[SOGGA] ZrFe₆Ge₄ (0001) (space group No. 166), thickness t = 19.7 Å (remark: not the ground state): magnetic moment = 1.26 μB/atom